r2SCAN gives the (112) LuUO4 surface (I41/amd) a surface energy γ of 0.8 J/m².